Within r2SCAN+rVV10, the band of the O-H stretch of weakly hydrogen-bonded OH bonded to Al and Si (one mode per cell) at the reacting site before the step Al-O-H* + Hf(NMe2)4 → Al-O-Hf(NMe2)3* + HNMe2 (earlier: AlMe3 monomer binds at O-H and loses Me as CH4, then H2O replaces the grafted group's Me with OH, releasing CH4 (twice)) on α-cristobalite SiO2(101) slab bearing 4.9 single silanols (≡Si-OH) per square nanometer of surface (1.6 nm² cell) is found to have a mean length of the bonds involved in the stretch of 0.976 Å, a longitudinal interatomic force constant (Cartesian IFC) of the bond of 43.8 eV/Å² and a H-bond length d(H···O) of 2.33 Å.